We ran transition-state theory on optB88-vdW//r²SCAN+rVV10 (no better than guessing on published processes) on the initial uptake of MoOCl4 with no inhibitor on bare Mo(110) versus α-cristobalite SiO2(101) with 4.9 NH2 per nm² (precursor gas at 10 Pa) (remark: r2SCAN+rVV10 missed its lab check on sticking probabilities; first steps on ideal surfaces, not a film's selectivity; the slab has a lower form; this approach missed its lab check on selectivity; uptake on Mo(110) may be too high) and found that its log10 of the uptake rate on Mo(110) over that on aminated cristobalite (250 °C) is 0.9, its log10 of the uptake rate on Mo(110) over that on aminated cristobalite (400 °C) is 1.8 and its log10 of the uptake rate on Mo(110) over that on aminated cristobalite (550 °C) is 2.4.